According to DFT (r2SCAN), monoclinic Zn2Si2P2SbAs in C2 has an average volume per atom of 21.5 A^3/atom.
At the DD-RSH-CAM level, orthorhombic Au2SiSe3 in Cmc21 (in the Au2SiS3 lattice) shows a theoretical energy band gap of 2.14 eV.